Simulation summary

r²SCAN gives Na2LiO9 in Imm2 a D_calc of 2.363 g/cm3, a mean nearest-neighbour (NN) spacing of 1.577 Å, an a-axis length of 5.160 Å, a length of lattice vector b of 9.265 Å, a lattice constant c of 5.788 Å and an average distance from Li to its 6 nearest neighbors of 2.146 Å. r²SCAN predicts that CaRaSe₂ in R3̄m has a D_calc of 5.389 g/cm3, a mean nearest-neighbour (NN) spacing of 3.131 Å, an a-axis length of 4.502 Å, a lattice constant c of 22.33 Å and a Ca-site bond length averaged over the 6 nearest neighbours of 3.058 Å. r²SCAN gives In3Ga2P2Sb3 in R3m a D_calc of 5.213 g/cm3, a mean nearest-neighbour (NN) spacing of 2.606 Å, an a-axis length of 4.330 Å, a lattice constant c of 53.62 Å and a Ga-site bond length averaged over the 4 nearest neighbours of 2.563 Å. GGA-PBEsol gives ordered Sr₀.₇₅Ca₀.₂₅Hg₂ in Cm a D_calc of 9.923 g/cm3, a mean nearest-neighbour (NN) spacing of 3.039 Å, an a-axis length of 9.971 Å, a length of lattice vector b of 7.439 Å, a lattice constant c of 9.947 Å and an interaxial angle β in the conventional cell of 120.1 °. r²SCAN predicts that Al₂CuRu₃ in P3m1 has a D_calc of 8.477 g/cm3, a mean nearest-neighbour (NN) spacing of 2.570 Å, an a-axis length of 2.749 Å, a lattice constant c of 12.59 Å and a Ru-site bond length averaged over the 12 nearest neighbours of 2.670 Å. r²SCAN predicts that Ga₃Y₄Si in Cm has a D_calc of 5.272 g/cm3, a mean nearest-neighbour (NN) spacing of 2.791 Å, an a-axis length of 8.654 Å, a length of lattice vector b of 8.023 Å, a lattice constant c of 5.797 Å and an interaxial angle β in the conventional cell of 111.9 °. GGA-PBEsol predicts that CuMn in P4/mmm has a D_calc of 8.381 g/cm3, a mean nearest-neighbour (NN) spacing of 2.483 Å, an a-axis length of 2.483 Å, a lattice constant c of 3.809 Å and a Cu-site bond length averaged over the 12 nearest neighbours of 2.554 Å. r²SCAN gives Pd2AgZn in Fm-3m a D_calc of 10.65 g/cm3, a mean nearest-neighbour (NN) spacing of 2.694 Å, an a-axis length of 6.222 Å and a Zn-site bond length averaged over the 8 nearest neighbours of 2.694 Å. r²SCAN+D3(BJ) predicts that HgNbI₄ in C2/m has a D_calc of 5.894 g/cm3, a mean nearest-neighbour (NN) spacing of 2.876 Å, an a-axis length of 14.74 Å, a length of lattice vector b of 3.850 Å, a lattice constant c of 8.859 Å and an interaxial angle β in the conventional cell of 116.2 °. r²SCAN gives Pt₄Cr in I4/m (remark: not the ground state) a D_calc of 18.41 g/cm3, a mean nearest-neighbour (NN) spacing of 2.758 Å, an a-axis length of 6.180 Å, a lattice constant c of 3.933 Å and a Cr-site bond length averaged over the 12 nearest neighbours of 2.766 Å. r²SCAN gives LaRh2NiB in P4/mmm a D_calc of 9.278 g/cm3, a mean nearest-neighbour (NN) spacing of 2.259 Å, an a-axis length of 4.262 Å, a lattice constant c of 4.081 Å and a La-site bond length averaged over the 12 nearest neighbours of 2.972 Å. r²SCAN gives NbFePt2 in P4/mmm a D_calc of 15.00 g/cm3, a mean nearest-neighbour (NN) spacing of 2.737 Å, an a-axis length of 3.870 Å, a lattice constant c of 3.982 Å and a Fe-site bond length averaged over the 12 nearest neighbours of 2.763 Å. r²SCAN gives ordered In₀.₇₅Ga₀.₂₅Bi in I4̄2m a D_calc of 7.044 g/cm3, a mean nearest-neighbour (NN) spacing of 2.824 Å, an a-axis length of 6.656 Å, a lattice constant c of 13.30 Å and a Bi-site bond length averaged over the 4 nearest neighbours of 2.883 Å. HSE gives Ti₂PbBaO₆ in Pmm2 a D_calc of 6.805 g/cm3, a mean nearest-neighbour (NN) spacing of 2.013 Å, an a-axis length of 3.899 Å, a length of lattice vector b of 7.790 Å, a lattice constant c of 4.309 Å and a Ba-site bond length averaged over the 8 nearest neighbours of 2.768 Å. r²SCAN gives Ag₃ScLa₂ in P4/mmm a D_calc of 7.206 g/cm3, a mean nearest-neighbour (NN) spacing of 3.122 Å, an a-axis length of 3.616 Å, a lattice constant c of 11.39 Å and a La-site bond length averaged over the 14 nearest neighbours of 3.477 Å. r²SCAN predicts that WTaMo4 in Cmmm has a D_calc of 12.95 g/cm3, a mean nearest-neighbour (NN) spacing of 2.738 Å, an a-axis length of 4.487 Å, a length of lattice vector b of 9.531 Å, a lattice constant c of 4.490 Å and a W-site bond length averaged over the 8 nearest neighbours of 2.760 Å.